First-principles data

According to r2SCAN, a neutral O monovacancy in Sr$_2$ZnGe$_2$O$_7$ in P$\bar{4}$2$_1$m (site 4e at 0.36 0.86 0.72, O-rich) has a unrelaxed formation energy of 4.17 eV and a change of net moment of 0.0 μB.